Simulation summary

periclase (MgO), vacancy-Li pair (V_{Mg}–Li_{Mg}), charge 0, spin 1/2, about C2v symmetry, nucleus: Mg with 6 O at 2.02 to 2.32 Å, 2.32 Å from the atom with the most spin, mean of 4 alike
functional: HSE06 hybrid DFT
remark: the isotropic part lacks core polarization
isotropic hyperfine constant a(²⁵Mg): 0.57 MHz
anisotropic ²⁵Mg hyperfine coupling constant b (A∥ = a + 2b): -0.18 MHz